First-principles data

* GeAs2Te4 (R3m), (10-14) surface plane: r2SCAN+D4 specific surface energy 0.37 J m-2
* LaVO3 (Pnma), (10-1) surface: r2SCAN+U+rVV10 specific surface energy 1.66 J m-2
* La2Ti3O9 (C2/m), (31-1) surface plane: r2SCAN specific surface energy 1.11 J m-2
* B33 TiNi, (010) surface plane, spin polarization neglected: r2SCAN specific surface energy 1.87 J m-2
* BaSrTi2O6 (P4/mmm), (101) surface plane: r2SCAN+rVV10 specific surface energy 1.47 J m-2
* Zn4Al (R-3m), (01-15) surface: r2SCAN specific surface energy 0.60 J m-2
* WTc2Si (Fm-3m), (331) surface plane: r2SCAN specific surface energy 2.94 J m-2
* La3Sb2P (P-3m1), (10-12) surface plane: r2SCAN+rVV10 specific surface energy 0.70 J m-2
* LaOsGe3 (I4mm), (100) surface plane: PBEsol specific surface energy 1.31 J m-2
* ErMn6Sn6 (P6/mmm), (10-11) surface plane: RPBE specific surface energy 0.87 J m-2
* La3Nd2Sn4 (P2_1/c), (100) surface plane: r2SCAN+rVV10 specific surface energy 1.04 J m-2
* Ti6Si2B (P-62m), (10-10) surface plane: r2SCAN specific surface energy 2.54 J m-2
* ScZnGa2 (P4/mmm), (110) surface plane: LDA specific surface energy 1.67 J m-2
* In2SnTe (I-42d), (211) surface plane: r2SCAN+rVV10 specific surface energy 0.51 J m-2
* ThC2 (I4/mmm), (100) surface plane: r2SCAN+rVV10 specific surface energy 1.66 J m-2
* pyrochlore Nd2Zr2O7, (111) surface plane: r2SCAN (remark: may be polar) specific surface energy 1.58 J m-2